Within PBE, ZrGeSi2O8 (C2/m) (+2.4% biaxial strain in the (001) plane) (remark: doubtful) is found to have a CBM effective mass of 0.93 m_e.